Calculated properties

AlGeF7 (space group Imma)
functional: r²SCAN
E_f: -3.13 eV atom⁻¹

Ca2CdAs2 (space group Cmc21)
functional: r2SCAN+rVV10
crystal density: 4.54 g cm⁻³
formation energy with respect to competing phases: -51 meV/atom
cohesive energy per atom: 3.50 eV atom⁻¹

SrTl2Sn (space group P4/mmm)
functional: r2SCAN, for the best-conducting or the mean polarisation
lowest plasmon energy ħω_p (highest-conductivity or averaged polarization): 10.87 eV

NaOCN (space group R3m)
functional: r²SCAN
crystal density: 1.89 g cm⁻³
formation energy with respect to competing phases: 15 meV/atom
measured: density = 1.937 g/cm³ (F5_1 type)